Computed values

1. Ba2ScAgO4 in P4/mmm: PBEsol calculated widest band gap in the vicinity of the Fermi level 1.966 eV, calculated gap between the highest occupied and lowest unoccupied levels 1.966 eV